gaseous Cu(thd)2 (from the crystal with space group P21/c, 2 formula units per primitive cell) was studied in rev-vdW-DF2, where its harmonic frequency of the softest vibrational mode equals 7 cm^-1.

An O atom (bonded to 2 In and 1 Ga; to 3 In and 1 Ga without the defect; 2.65 Å from the defect) at an O vacancy holding one H (charge -1; as H on metal; the missing O was bonded to 1 In and 2 Ga; nearest metals In at 1.7 Å, Ga at 1.9 Å, Ga at 2.4 Å, In at 3.2 Å and Ga at 3.4 Å) in amorphous indium-gallium oxide (2:1 In:Ga) was studied in r2SCAN (remark: such values missed their lab check; a learned potential made the glass; it may ionize in a larger cell; metals trap two of the electrons, and in HSE06 such forms are almost never as stable as charge +1), where its C_Q (e²qQ/h) of ¹⁷O equals 5.07 MHz and its quadrupolar asymmetry parameter η_Q equals 0.22.

Within r2SCAN+rVV10, MoO2Cl2 adsorbed on GaN(10-10) whose surface Ga and N atoms each bind a single F and a single H, respectively (adsorbed without dissociation, 1.01/nm²) (remark: at best metastable, as a reacted form is lower in r2SCAN+rVV10) is found to have a net Bader charge of the adsorbate of 0.03 e and a ΔE_vac on adsorption of 0.73 eV.

Within ωB97X-D3(BJ), the reactant complex of the gas-phase abstraction GaF3 + SiCl3 → GaF2 + SiCl3F (doublet) is found to have a relative entropy at 298 K and 1 bar (vs. separated reactants) of -144.4 J/(mol K), a Ga···Cl separation in the additional bonding contact between the reactants of 2.41 Å, a Ga–Cl Mayer BO (additional inter-reactant bond) of 0.42, a q_Hirshfeld (first reactant fragment) of -0.22 e and an excess of spin-up over spin-down electrons on the first reactant's atoms of 0.06.

Within transition-state theory on r2SCAN+rVV10, the reaction SnCl2(g) + H* → SnHCl2* (insertion in a surface bond) at a surface Ge atom on H-covered Ge(001)-2×1 (2.56 nm² cell) (remark: not checked against measurements; a lower path may exist) is found to have a log rate (base 10, s⁻¹ per free site) with the gas at 1 Torr as the initial state, at 300 °C of -4.9, a log rate (base 10, s⁻¹ per free site) with the gas at 1 Torr as the initial state, at 400 °C of -3.9, a log rate (base 10, s⁻¹ per free site) with the gas at 1 Torr as the initial state, at 500 °C of -3.2, a log₁₀ of the first-order rate constant for reaction from the adsorbed state, in s⁻¹, at 300 °C of 0.5, a log₁₀ of the first-order rate constant for reaction from the adsorbed state, in s⁻¹, at 400 °C of 2.3 and a log₁₀ of the first-order rate constant for reaction from the adsorbed state, in s⁻¹, at 500 °C of 3.7.

P migration by the interstitial mechanism in TiSi2 (Fddd) (at rest P takes a site of Si and pushes that atom out, with a the shortest axis and c the longest, in the fastest direction, along [100], under 1 bar of P2, as if the solution stayed dilute and no compound formed) was studied in r2SCAN+rVV10 + harmonic transition-state theory on rescaled r2SCAN geometries and vibrations (remark: not checked against measurements; the lowest interstitial has a host atom off its site, which may take a high barrier to reach; in the undisturbed crystal it would dissolve less, bind to vacancies more strongly and perhaps move faster; one saddle of the network is mostly a move of host atoms, with an assumed prefactor; an unconverged hop may be higher), where its log10 permeability in atoms/(m·s) at 100 °C equals -1.4.

Within ωB97X-D3(BJ), the product complex of the gas-phase ligand exchange AlF3 + In(CH3)3 → Al(CH3)F2 + In(CH3)2F (singlet) is found to have a relative entropy at 298 K and 1 bar (vs. separated reactants) of -168.9 J/(mol K), a F···In separation in the additional bonding contact between the reactants of 2.23 Å, a F–In Mayer BO (additional inter-reactant bond) of 0.25 and a q_Hirshfeld (first reactant fragment) of -0.28 e.

Within HSE06, a complex of N on the As site and O on the As site in AsGa (charge 0, spin 1/2, about Cs symmetry, nucleus: Ga with 4 As at 2.45 to 2.46 Å, 4.06 Å from the atom with the most spin, mean of 2 alike) (remark: this charge is never the stable one; the isotropic part lacks core polarization) is found to have an isotropic hf interaction constant a of ⁶⁹Ga of 83.4 MHz and a Ga-69 dipolar hyperfine constant A_dip (A∥ = A_iso + 2A_dip) of 5.22 MHz.

The mean spectrum of 8 random O atoms in amorphous gallium-zinc oxide (5:1 Ga:Zn) (pristine, quenched model 3, 1 eV broadening, energies calibrated against the measured ZnO peak) was studied in r2SCAN with a full core hole (remark: not checked against measurements; a learned potential made the glass), where its cross-section at the top of the only O K-edge NEXAFS peak equals 1.09 Mb.

Within LAK on r2SCAN geometries, an In atom (bonded to 6 O; to 5 O without the defect; 3.84 Å from the defect) at an O vacancy holding one H (charge +1; as H on metal; the missing O was bonded to 2 In and 1 Ga; nearest metals Ga at 2.0 Å, In at 2.3 Å, In at 2.7 Å, Zn at 3.7 Å and Ga at 3.8 Å) in amorphous oxide with a metal composition of In:Ga:Zn = 10:1:1 (remark: such values missed their lab check, which had only other elements; a learned potential made the glass) is found to have a ¹¹⁵In quadrupolar coupling constant C_Q of 255 MHz.

Within HSE06, Ag on the Ga site in beta-Ga2O3 (No. 12) (charge -1, spin 1/2, on the Ga site with 6 O at a mean 2.00 Å, about C1 symmetry, nucleus: Ga with 6 O at 1.95 to 2.10 Å, 3.14 Å from the atom with the most spin) is found to have a ⁶⁹Ga quadrupole coupling constant of 14.4 MHz, an electric field gradient asymmetry parameter of 0.38, a ∫(ρ↑ − ρ↓) dV over the atom's Voronoi cell of -0.002 electrons, a s-projected spin magnetization within the atom's PAW sphere of -0.001 electrons and a site-projected net spin of p character (PAW sphere) of -0.001 electrons.

Within rev-vdW-DF2, CH2CH2I on Ir(111) precovered with C5HF6O2 (hfac) at 1.9 per nm² (1.61 nm² cell, hfac: hexafluoroacetylacetonate) (remark: this method missed its lab check on clean surfaces) is found to have a reaction energy to form it from the gases CH4, HI and H2 of 0.47 eV.